Computed values

Calculations on Cu3TiTe2Se2 (Cmm2) with DFT-r2SCAN yield an average interband ε₂ between 800 and 2500 nm of 3.8.